DFT results

AlB2-type YB2 [P6/mmm] (r2SCAN structure) was studied in LAK + Boltzmann transport with a constant mean free path (remark: the same calculation in r2SCAN missed its lab check; the mean Hall coefficient's sign depends on the scattering that is assumed), where its ordinary Hall coefficient for B ∥ a and ω_cτ ≪ 1 at 295 K (R_H < 0 for electrons) equals 0.947 ×10⁻¹⁰ m³/C, its low-field ordinary R_H (295 K, H ∥ c) equals -0.774 ×10⁻¹⁰ m³/C and its ordinary Hall coefficient R_0 in the weak-field limit at 295 K, averaged over directions (negative for electron-like carriers) equals 0.373 ×10⁻¹⁰ m³/C.

Within transition-state theory on HSE06-D3(BJ)//r2SCAN+rVV10, MoO2Cl2 adsorbed on a full inhibitor layer of benzotriazole (bound by benzotriazole + OH* → C6H4N3* + H2O; 3.6 per nm²) on a-Al2O3 slab with 7.2 surface OH per nm² (supercell area 1.11 nm², p_gas = 10 Pa) (remark: not checked against measurements; one patch of a glass that a learned potential made; the slab has a lower form; with estimated vibrations) is found to have a log10(equilibrium coverage) of the molecularly adsorbed species at 400 °C, as a fraction of sites and with reactions neglected of -8.9.